Ga₃O₄ in P1̄ was studied in DFT (r2SCAN), where its volume per atom equals 11.6 A^3/atom.